Simulation summary

SrPtCd [Pnma] / r2SCAN+rVV10 / mass per unit volume 9.18 g/cm3 / E_compound − E_competing phases -32 meV/atom / cohesive energy 3.86 eV/atom / density of states at the Fermi level 0.34 per eV per atom
GdSbTe3 [R3m] / r2SCAN+rVV10 / bulk modulus K 31 GPa